Calculated properties

According to SevenNet-l3i5+D3(BJ) (machine-learned potential), PtN2O2 (space group R-3m) (at 2 GPa) has a lowest ω_opt(Γ) (< 0 if imaginary) of -122.1 cm^-1.

According to LDA, ordered Cd0.75Hg0.25Te (space group #160) (at 2 GPa) has a lowest ω_opt(Γ) (< 0 if imaginary) of 18.12 cm^-1.

At the PET-OMAD-S+D3(BJ) (machine-learned potential) level, Al2Te5 (space group Cmc21) (+2% biaxial strain in the (001) plane, other dimensions held) shows a lowest ω_opt(Γ) (< 0 if imaginary) of 24.25 cm^-1.

At the r²SCAN level, TiIr2Al (space group #225) shows a lowest ω_opt(Γ) (< 0 if imaginary) of 47.42 cm^-1.

According to PET-OMat-S (machine-learned potential), Tl2HgSiSe4 (space group #121) (-1.5% biaxial strain in the (100) plane) has a lowest ω_opt(Γ) (< 0 if imaginary) of 12.96 cm^-1.

At the PET-OMat-S (machine-learned potential) level, YScAg4 (space group #12) shows a lowest ω_opt(Γ) (< 0 if imaginary) of 71.83 cm^-1.

At the GGA-PBEsol level, TiW3CN3 (space group #25) shows a lowest ω_opt(Γ) (< 0 if imaginary) of 114.2 cm^-1, an e-ph coupling constant of 0.305 and an electronic mean free path at room temperature of 9.396 nm.

According to r²SCAN, MgLa2FeSe6 (space group R-3) (remark: doubtful) has a lowest ω_opt(Γ) (< 0 if imaginary) of 42.17 cm^-1.

At the r²SCAN level, Cs2MoOF5 (space group I4mm) (-3.6% biaxial strain in the (001) plane, other dimensions held) shows a lowest ω_opt(Γ) (< 0 if imaginary) of 67.96 cm^-1.

At the r²SCAN level, FeIr2Cd3 (space group P4/mmm) (on the lattice of FeIr2Al3) shows a lowest ω_opt(Γ) (< 0 if imaginary) of 121.5 cm^-1.

At the LDA level, Cd2Ni3Si (space group #166) shows a lowest ω_opt(Γ) (< 0 if imaginary) of 113.5 cm^-1.

At the WC level, PtAg3 (space group #221) (-1% uniaxial strain along [001]) shows a lowest ω_opt(Γ) (< 0 if imaginary) of 114.6 cm^-1.

At the MACE-MPA-0 (machine-learned potential) level, Na2Pd3O4 (space group #71) (+1% uniaxial strain along [001]) shows a lowest ω_opt(Γ) (< 0 if imaginary) of 76.23 cm^-1.

At the r²SCAN level, K4SeSO6 (space group #156) (-3% biaxial strain in the (0001) plane) shows a lowest ω_opt(Γ) (< 0 if imaginary) of -56.66 cm^-1, a mean electronic dielectric constant ε_∞ of 2.491, a n_∞ (orientational average) of 1.578 and a linear birefringence (e-ray index minus o-ray index) of -0.040.

At the r²SCAN level, MgAgCl3 (space group #162) shows a lowest ω_opt(Γ) (< 0 if imaginary) of 20.84 cm^-1, a mean electronic dielectric constant ε_∞ of 3.216, a n_∞ (orientational average) of 1.793 and a linear birefringence (e-ray index minus o-ray index) of -0.065.

According to GGA-PBEsol, IrPtCu (space group #129) has a lowest ω_opt(Γ) (< 0 if imaginary) of 78.02 cm^-1.